{"formula": "amorphous Ta₂O₅ surface bearing 4.7 OH groups per nm²", "case": "reaction C4H10O3P* + H2O → BuPO3H2 + OH* at a full inhibitor layer of butylphosphonic acid (bound by BuPO3H2 + OH* → PC4H10O3* + H2O; 4.7 per nm²), 1.27 nm² supercell, gas pressure 10 Pa", "xc": "transition-state theory on rev-vdW-DF2//r²SCAN+rVV10", "remark": "r2SCAN+rVV10 missed its lab check on layers' densities and losses; a higher saddle may lie on the way; no saddle was found; one patch of a glass that a learned potential made; the barrier from the intact adsorbed state is unknown; the loss may only thin the layer; the reference surface relaxed to a lower form; the slab has a lower form", "log10 of the net rate per site in s⁻¹ at 150 °C, ignoring competing reactions": -4.7, "log10 of the net rate per site in s⁻¹ at 250 °C, ignoring competing reactions": -2.0, "log10 of the net rate per site in s⁻¹ at 350 °C, ignoring competing reactions": -0.1, "log10 of the net rate per site in s⁻¹ at 450 °C, ignoring competing reactions": 1.2}